Calculated properties

HgZn6S7 (R3m)
functional: BEEF-vdW
computed smallest direct gap: 1.091 eV

Ag3AuCd2O8 (P-1)
functional: evGW0@r²SCAN
computed smallest direct gap: 2.244 eV

AgHgO2PS2 (C2)
functional: PBEsol
computed smallest direct gap: 1.819 eV

Ag2KRbTe2 (P-3m1)
functional: PBEsol
computed smallest direct gap: 0.441 eV